Formula  System  Functional  Remark  ¹¹⁵In quadrupolar coupling constant C_Q [MHz]
amorphous InGaZnO4  In atom (bonded to 5 O; 3.91 Å from the defect) at interstitial H (charge -1; as a hydroxyl; nearest metals Zn at 2.2 Å, Ga at 2.2 Å, Ga at 2.6 Å, Zn at 2.8 Å and In at 3.1 Å)  HSE06 on r²SCAN geometries  such values missed their lab check, which had only other elements; a learned potential made the glass; metals trap two of the electrons, and in HSE06 such forms are almost never as stable as charge +1; includes a lasting rearrangement of the glass  -206